Computed values

AuCaBa<sub>2</sub> (R3m) by HISS → electronic DOS in a window of about ±0.4 eV centered on the Fermi energy 0.944 states/eV per atom
Ta6NbWC8 (Immm) by r2SCAN → electronic DOS in a window of about ±0.4 eV centered on the Fermi energy 0.324 states/eV per atom
Sc2Ag3 (I4/mmm) by PBEsol → electronic DOS in a window of about ±0.4 eV centered on the Fermi energy 0.696 states/eV per atom, Hill shear modulus 30.47 GPa, VRH Young's modulus 82.84 GPa, single-crystal elastic constant C11 113.6 GPa, single-crystal elastic constant C12 101.2 GPa, single-crystal elastic constant C13 79.62 GPa
Sn<sub>2</sub>Cu<sub>2</sub>Pd (P-6m2), platinum atom occupying a palladium lattice site, sublattice concentration 1/6 by r2SCAN → electronic DOS in a window of about ±0.4 eV centered on the Fermi energy 0.293 states/eV per atom